Pt on Zr's site in monoclinic ZrO2 (space group P21/c) (charge +1, spin 1/2, about C1 symmetry, nucleus: Zr with 7 O at 2.04 to 2.34 Å, 2.34 Å from the atom with the most spin) was studied in HSE06 (remark: not checked against measurements), where its quadrupole coupling eQVzz/h of ⁹¹Zr equals -41.6 MHz and its field-gradient asymmetry η equals 0.55.
S_{O} in ordered Hf0.5Zr0.5O2 (space group No. 7) (polar orthorhombic phase, Hf and Zr in alternate (001) planes, charge -1, spin 1/2, on the O site with 1 Hf and 2 Zr at a mean 2.11 Å, about C1 symmetry, nucleus: Zr with 6 O at 2.10 to 2.38 Å and 1 S at 2.37 Å, with the most spin) was studied in HSE06 (remark: not checked against measurements), where its quadrupole coupling eQVzz/h of ⁹¹Zr equals -47.3 MHz and its field-gradient asymmetry η equals 0.70.